DFT results

Compound, Space group, Case, experiment, Functional, Work function [eV]
(10-10)-oriented URhSn surface, #189, terminated by Sn over Rh, -, DFT-r2SCAN, 4.36
(001)-oriented CrFe3Al2 surface, #65, terminated by 3 Al over 3 Fe, -, DFT-r2SCAN, 3.68
CaYAgZn, P4mm, "(001) surface, ending in half a plane of Ca over Ag", -, DFT-r2SCAN, 2.22
(111)-oriented BaVO3 surface, #221, terminated by V over BaO3, -, DFT-r2SCAN, 2.71
CuMn2O4, I41/amd, "(001) surface, ending in half a plane of Cu over 2 O", -, DFT-r2SCAN, 4.52
(210)-oriented ordered Hf0.25Ti0.75N surface, #221, terminated by HfN (out of HfTiN2) over Ti2N2, -, DFT-r2SCAN, 2.49
(001)-oriented V3Mn2Ru surface, #123, terminated by Ru over V, -, DFT-r2SCAN, 4.14
(001)-oriented Ir4Si5 surface, #11, terminated by Si over Si and 2 Ir, -, DFT-r2SCAN, 4.30
(0001)-oriented Mg2MoB6 surface, #191, terminated by Mg2Mo over 6 B, -, DFT-r2SCAN, 4.41
(101)-oriented Ce2WC2 surface, #136, terminated by W over CeC, -, DFT-r2SCAN, 3.06
CoPd2Pt, P4mm, "(101) surface, ending in Pd over Pt", -, DFT-r2SCAN, 4.91
Ca6Cu2Sn7, C2/m, "(201) surface, ending in half a plane of Sn over Ca", -, DFT-r2SCAN, 3.11
(103)-oriented TbIrGe2 surface, #71, terminated by TbGe2 over 2 Ge, -, DFT-r2SCAN, 4.01
(110)-oriented simple cubic antimony surface, -, terminated by a half-occupied layer of Sb over Sb, "Sb (rhombohedral, R-3m): work function = 4.55 eV", r²SCAN+rVV10, 4.37
(100)-oriented Ca2Rh2Ga3Sn surface, #8, terminated by Ca over 2 Ga, -, DFT-r2SCAN, 2.49
(311)-oriented Sr2TmReO6 surface, #225, terminated by O (out of SrO2) over Re, -, DFT-r2SCAN, 3.36
(111)-oriented B2 ScRu surface, #221, terminated by Sc over Ru, -, DFT-r2SCAN, 3.29
(01-15)-oriented Ba2CaSi2O6 surface, #166, terminated by BaO over SiO2, -, DFT-r2SCAN, 3.02
(10-11)-oriented NiCu surface, #194, terminated by a half-occupied layer of Cu over Ni, -, DFT-r2SCAN, 4.76
(111)-oriented full-Heusler Rh2MnSn surface, -, terminated by Mn over Rh, -, DFT-r2SCAN, 3.77
Mn2Co21B6, Fm-3m, "(111) surface, ending in 7 Co over Co", -, DFT-r2SCAN, 4.85
(110)-oriented Nb2FeB2 surface, #127, terminated by a half-occupied layer of B over Nb, -, DFT-r2SCAN, 4.41
ScPdZn, Cmcm, "(001) surface, ending in half a plane of Zn over ScPd", -, DFT-r2SCAN, 3.97
(001)-oriented Ti5TaC4 surface, #12, terminated by Ti over Ti and C, -, DFT-r2SCAN, 3.40
LaPdSn, Pnma, "(001) surface, ending in La over PdSn", -, DFT-r2SCAN, 2.99
(100)-oriented MgCoGe surface, #129, terminated by MgCoGe over MgCoGe, -, DFT-r2SCAN, 4.32
(10-10)-oriented Zr10Si7 surface, #162, terminated by 2 Si over 2 Zr, -, DFT-r2SCAN, 4.43
(011)-oriented Y3Cu4Sn4 surface, #71, terminated by YCu over Sn, -, DFT-r2SCAN, 3.96
Y2Ni3Si5, Ibam, "(110) surface, ending in half a plane of Y over 2 Si", -, DFT-r2SCAN, 4.03
Ba3Gd2O7, I4/mmm, "(101) surface, ending in Ba over O", -, DFT-r2SCAN, 3.21
(10-10)-oriented SrGaAl surface, #187, terminated by Al over Ga, -, DFT-r2SCAN, 3.82
(001)-oriented Sr2RhN surface, #123, terminated by a half-occupied layer of Rh over Sr2N, -, r²SCAN+rVV10, 2.98